trirutile NiSb2O6, elements: metals by r²SCAN+U -> energy of the cheapest swap of two unlike atoms 2.45 eV